{"formula": "NaTlPb2", "sg": "P4/mmm, No. 123", "xc": "r2SCAN meta-GGA", "mass density [g/cm^3]": 9.23, "signed distance to the hull of all other phases (positive above) [meV atom⁻¹]": 16, "atomisation energy per atom [eV per atom]": 2.33, "DOS at EF [per eV per atom]": 0.55}
{"formula": "CuHCl2F", "sg": "Pnma", "xc": "DFT (PBEsol)", "ΔEf [eV per atom]": -0.9}
{"formula": "V2SiS", "sg": "P-6m2, No. 187", "xc": "DFT (PBE)", "magnetic moment per atom [Bohr magnetons per atom]": 0.0}
{"formula": "Ti2SiP", "sg": "P21/m", "xc": "r2SCAN meta-GGA", "magnetic moment per atom [Bohr magnetons per atom]": 0.0}
{"formula": "Li4FeO5", "sg": "I4/m, No. 87", "xc": "r²SCAN+U", "average volume per atom [Å^3/atom]": 8}
{"formula": "PmMg3Bi3", "sg": "P63/mmc, No. 194", "xc": "r2SCAN meta-GGA", "ΔEf [eV per atom]": -0.5}
{"formula": "Na2CuIO6", "sg": "P21/c", "xc": "r2SCAN meta-GGA", "largest site-resolved magnetic moment [μ_B]": 0.98, "saturation magnetisation μ_0M_s [T]": 0.22, "energy advantage of parallel spin alignment over the best alternative arrangement [meV per magnetic atom]": 21}
{"formula": "LiNi7", "sg": "Fm-3m", "case": "double counting: fixed, kelvin: 600", "xc": "PBEsol+DMFT at 600 K with a fixed double counting, paramagnetic", "charge gap of the paramagnetic DMFT solution [eV]": 0.0, "mass enhancement m*/m from DFT+DMFT": 1.9, "coefficient of the T-linear electronic heat capacity per formula unit in DMFT [mJ/(mol K²)]": 95.4, "maximum persistent local magnetic moment along one axis in the paramagnetic state (DMFT) [μ_B]": 0.3, "largest instantaneous local magnetic moment along one axis from DMFT [μ_B]": 1.03}
{"formula": "TiTa3SiB", "sg": "Aem2", "xc": "r2SCAN meta-GGA", "mass density [g/cm^3]": 11.94, "signed distance to the hull of all other phases (positive above) [meV atom⁻¹]": 78, "atomisation energy per atom [eV per atom]": 7.16, "DOS at EF [per eV per atom]": 0.49}
{"formula": "ThCoNi4", "sg": "Cmmm", "xc": "r2SCAN meta-GGA", "average volume per atom [Å^3/atom]": 14}
{"formula": "Rb2HfF6", "sg": "Cmcm", "xc": "r2SCAN meta-GGA", "ΔEf [eV per atom]": -3.7}
{"formula": "NaInSeS", "sg": "R3m, No. 160", "xc": "r2SCAN meta-GGA", "mass density [g/cm^3]": 4.59, "signed distance to the hull of all other phases (positive above) [meV atom⁻¹]": 9, "atomisation energy per atom [eV per atom]": 3.29}
{"formula": "Pd3Se2S4", "sg": "C2/c, No. 15", "xc": "r2SCAN meta-GGA", "mass density [g/cm^3]": 4.93, "signed distance to the hull of all other phases (positive above) [meV atom⁻¹]": 23, "atomisation energy per atom [eV per atom]": 3.56}
{"formula": "Rb3(OH)3·2H2O", "sg": "Cm, No. 8", "xc": "HSE06 hybrid DFT", "theoretical minimum direct band gap [eV]": 4.94}
{"formula": "NaInTe2", "sg": "I-42d, No. 122", "xc": "r²SCAN+rVV10", "mass density [g/cm^3]": 4.38, "signed distance to the hull of all other phases (positive above) [meV atom⁻¹]": 20, "atomisation energy per atom [eV per atom]": 2.89}
{"formula": "VBr2Cl", "sg": "Fddd", "xc": "r²SCAN+U", "mass density [g/cm^3]": 3.69, "signed distance to the hull of all other phases (positive above) [meV atom⁻¹]": 4}